Computed values

Formula & Symmetry & Theory & E_mix (ref. CuFeCoGe2 and CuFeCoSn2, both Pmma) [meV per atom] & Voigt-Reuss-Hill Poisson ratio ν_VRH & Longitudinal wave velocity of the polycrystalline aggregate [km/s] & Speed of sound (shear waves, polycrystal) [km/s] & ΘD (elastic) [K] \\
\hline
Sn3Co2Fe2Cu2Ge & Pmm2 & DFT (PBEsol) & 19.11 & 0.279 & 5.101 & 2.823 & 384.8 \\